First-principles data

unmodified Cu$_2$O (111) surface, ordered monolayer of the sulfonic acid C4H10O3S (R-SO3H → RSO3* + H*, R = butyl, H* on a surface anion), 4.84 molecules per nm², 3 per cell by rev-vdW-DF2 (remark: not checked against measurements; a non-stoichiometric surface may be more stable; not every molecule is bonded to the surface; protons moved, so the layer isn't quite the equation's product; includes a rearrangement of the surface) → ΔE$_{rxn}$ per molecule (vs uncoated surface + gas, negative if favourable) -1.83 eV, reaction energy per unit area relative to the uncoated surface and gas-phase molecules (negative = favorable) -8.9 eV/nm²
bare Ru(0001), ordered monolayer of the phosphonic acid C10H6F17O3P (R-PO(OH)2 → RPO3* + H2, R = 1H,1H,2H,2H-perfluorodecyl), 2.65 molecules per nm², 1 per cell by BEEF-vdW on rev-vdW-DF2 geometries (remark: not checked against measurements) → ΔE$_{rxn}$ per molecule (vs uncoated surface + gas, negative if favourable) -2.23 eV, work function of the surface without the monolayer 5.24 eV
bare (0001)-oriented cobalt surface, ordered monolayer of the amine C12H27N (R-NH2 → RNH2*, R = dodecyl), 3.81 molecules per nm², 1 per cell by optB88-vdW on rev-vdW-DF2 geometries (remark: not checked against measurements) → ΔE$_{rxn}$ per molecule (vs uncoated surface + gas, negative if favourable) -2.14 eV
bare monoclinic HfO2(001), ordered monolayer of the amine C12H27N (R-NH2 → RNH2*, R = dodecyl), 2.53 molecules per nm², 2 per cell by rev-vdW-DF2 (remark: not checked against measurements; includes a rearrangement of the surface) → ΔE$_{rxn}$ per molecule (vs uncoated surface + gas, negative if favourable) -2.59 eV, reaction energy per unit area relative to the uncoated surface and gas-phase molecules (negative = favorable) -6.5 eV/nm²
surface-hydroxylated alpha-Al$_2$O$_3$(0001) with bridged OH groups at an areal density of 15.3 nm⁻², ordered monolayer of the aminosilane C15H35NSi (O-H* + R-SiMe2(NMe2) → O-SiMe2R* + HNMe2, R = undecyl), 2.04 molecules per nm², 2 per cell by rev-vdW-DF2 (remark: not checked against measurements) → ΔE$_{rxn}$ per molecule (vs uncoated surface + gas, negative if favourable) -0.98 eV, reaction energy per unit area relative to the uncoated surface and gas-phase molecules (negative = favorable) -2.0 eV/nm²
bare Cu(111), ordered monolayer of the sulfonic acid C12H26O3S (R-SO3H → RSO3* + ½ H2, R = dodecyl), 3.64 molecules per nm², 1 per cell by optB88-vdW on rev-vdW-DF2 geometries (remark: not checked against measurements) → ΔE$_{rxn}$ per molecule (vs uncoated surface + gas, negative if favourable) -2.36 eV
bare (110)-oriented molybdenum surface, ordered monolayer of the amine C18H39N (R-NH2 → RNH2*, R = octadecyl), 4.09 molecules per nm², 2 per cell by r2SCAN+rVV10 on rev-vdW-DF2 geometries (remark: not checked against measurements) → ΔE$_{rxn}$ per molecule (vs uncoated surface + gas, negative if favourable) -2.63 eV, work function of the surface without the monolayer 4.77 eV
H–Si(100)-2×1 (two H per dimer, one on each Si), ordered monolayer of the alkene C14H25F3 (Si-H* + R-CH=CH2 → Si-CH2CH2R*, R = 12,12,12-trifluorododecyl), 3.38 molecules per nm², 2 per cell by r2SCAN+rVV10 on rev-vdW-DF2 geometries (remark: not checked against measurements) → ΔE$_{rxn}$ per molecule (vs uncoated surface + gas, negative if favourable) -2.45 eV